First-principles data

formula & space group & case & lab value & method & remark & result \\
\hline
BiSeI (bismuth selenide iodide) & P63mc & - & - & vdW-DF-cx & - & mean electron effective mass 0.72 electron masses \\
Al2GaScN4 & P3m1 & - & - & mBEEF & - & formation energy -1.3 eV per atom \\
Pt2CoNiCu2Al4 & Cm & - & - & EAM (force field) & - & volume 15 Å³ per atom \\
Cu2YMg & P63/mmc & - & - & SG4 & - & density of states within about 0.2 eV of the Fermi level 0.756 states/eV per atom \\
Ga3Pd2Ca & P6/mmm & - & - & PBEsol & - & resistivity times mean free path, ρλ (in the basal plane) 10.97 10⁻¹⁶ Ω m²; resistivity times mean free path, ρλ (along c) 10.65 10⁻¹⁶ Ω m²; Poisson's ratio (Hill average) 0.302; longitudinal speed of sound in a polycrystal 4.754 km/s; transverse speed of sound in a polycrystal 2.532 km/s; elastic Debye temperature 325.1 K \\
Ca3AlGa2Si2TaO14 & C2 & - & - & LDA & doubtful: it includes the strain energy of another functional's geometry & energy of mixing from Ca3Ga3Si2TaO14 and Ca3Al3Si2TaO14 in the P321 structure 0.376 meV/atom \\
anti-CdI2-type dititanium monoxide & P-3m1 & - & - & r²SCAN+SOC & - & density of states within about 0.2 eV of the Fermi level 0.324 states/eV per atom; mean Fermi velocity 4.199 10⁵ m/s \\
huanzalaite (magnesium wolframate) & - & +1.6% biaxial (001) strain at constant perpendicular cell length & unstrained MgWO4 (wolframite, P2/c): highest zone-centre phonon = 916.8 cm⁻¹ (highest Raman-active mode (Ag); infrared modes not listed, Raman spectroscopy) & PBEsol & without LO-TO splitting & highest zone-center phonon frequency 882 cm⁻¹ \\
As3PS6 & Pm & - & - & HSE12s & - & calculated smallest direct gap 1.281 eV \\
FeNb5 & P4/mmm & - & - & BLYP & - & density of states within about 0.4 eV of the Fermi level 1.048 states/eV per atom; spin polarisation near the Fermi level 6.61 %; largest spin moment on one atom 1.125 μB \\
TiFe5 & Cmmm & - & - & r2SCAN & doubtful & lattice constant a 4.099 Å; lattice constant b 8.826 Å; lattice constant c 4.036 Å; density 7.439 g/cm³; mean distance to the nearest neighbour 2.476 Å; mean distance from Ti to its 8 nearest neighbours 2.532 Å \\
InNb6Ta & Pm-3 & - & - & AM05+SOC & - & density of states within about 0.2 eV of the Fermi level 0.957 states/eV per atom \\
Ga2AsSb & P-4m2 & +2.25% (001) biaxial strain & unstrained GaAs0.5Sb0.5 (alloy, F-43m): band gap = 0.81 eV & B1WC & - & calculated band gap 0.5 eV \\
cristobalite-type PNO & I212121 & -0.8% uniaxial strain parallel to [100] & - & r2SCAN & - & lattice constant a 4.410 Å; lattice constant b 4.760 Å; lattice constant c 7.048 Å; density 2.738 g/cm³; mean distance to the nearest neighbour 1.574 Å; shortest distance from P to its first shell of neighbours 1.564 Å \\
PbAuAgO2 & C2/c & - & - & HSE06 & - & calculated band gap 1.7 eV \\
GdSiO & C2/m & -1% uniaxial strain along [11-20] & - & PBEsol & - & calculated band gap 0.5 eV \\
MoHfSi & P-62m & - & - & PET-OMAD-S (machine-learned potential) & - & elastic constant C44 110.2 GPa; Poisson's ratio (Hill average) 0.282; longitudinal speed of sound in a polycrystal 5.384 km/s; transverse speed of sound in a polycrystal 2.968 km/s; elastic Debye temperature 389.7 K \\
MoWTa2P4 & P-6m2 & - & - & HSE06 & - & density of states within about 0.2 eV of the Fermi level 0.389 states/eV per atom \\
LaRuCoAs2 & I-4m2 & - & - & BLYP & - & volume 20 Å³ per atom \\
Ba2Lu2O5 & P4/mmm & - & - & MACE-MPA-0 (machine-learned potential) & - & volume 18 Å³ per atom \\
WSeTe & Pm & - & - & r²SCAN+D3(BJ) & - & lowest optical phonon at the zone centre (negative if imaginary) 85.30 cm⁻¹ \\
TaScN2O & Pmc21 & - & - & r2SCAN & - & static dielectric constant 31 \\
SnCeO4 & P4/mmm & - & - & HSE06 & - & volume 12 Å³ per atom \\
HgCN2 & P21/c & - & - & DD-RSH-CAM & - & calculated band gap 4.0 eV \\